DFT results

## AsBr6KLi2 (11-20) surface in R-3, film thickness 13.4 Å
PBEsol results
surface energy per unit area: 0.2 J/m^2

## CoFe2Ni (11-20) surface in R3m, film thickness 6.2 Å
MACE-MPA-0 (machine-learned potential) results
remark: doubtful: the cells may differ in a second way, such as a distortion that only some of them made, so their differences needn't come from the stated change
surface energy per unit area: 2.4 J/m^2

## GeSe6Sn5 (0 1 0) surface in C2/m, film thickness 6.2 Å
BEEF-vdW results
remark: doubtful: it includes the strain energy of another functional's geometry
surface energy per unit area: 0.5 J/m^2

## TiZn3 (0001) surface in P63/mmc, film thickness 8.5 Å
MS0 results
remark: doubtful: it includes the strain energy of another functional's geometry
surface energy per unit area: 1.5 J/m^2

## NiRuSc2 (1 1 0) surface in P4/mmm, film thickness 11.2 Å
LDA results
remark: doubtful: it includes the strain energy of another functional's geometry
surface energy per unit area: 2.2 J/m^2

## Ba2Mg2ScBi4 in C2/m, (001) surface, 7.2 Å film
MACE-MPA-0 (machine-learned potential) results
surface energy per unit area: 0.3 J/m^2

## W5Mo in P4/mmm, (101) surface, 12.0 Å film
PBEsol results
surface energy per unit area: 4.0 J/m^2

## Hf5MnRh4 (1 1 0) surface in P4/mmm, film thickness 6.8 Å
HSE06 results
remark: doubtful: it includes the strain energy of another functional's geometry
surface energy per unit area: 1.5 J/m^2

## AsHgSb (11-20) surface in P3m1, film thickness 9.9 Å
BEEF-vdW results
remark: doubtful: it includes the strain energy of another functional's geometry
surface energy per unit area: 0.2 J/m^2

## W5Mo7 in C2/m, (100) surface, 13.3 Å film
HSE06 results
remark: doubtful: it includes the strain energy of another functional's geometry
surface energy per unit area: 3.5 J/m^2

## Sc2HfZn6 in P6/mmm, (10-10) surface, 12.9 Å film
HSE06 results
remark: doubtful: it includes the strain energy of another functional's geometry
surface energy per unit area: 1.6 J/m^2

## Ba6N2P (0 1 0) surface in C2/m, film thickness 6.2 Å
TM results
remark: doubtful: it includes the strain energy of another functional's geometry
surface energy per unit area: 0.4 J/m^2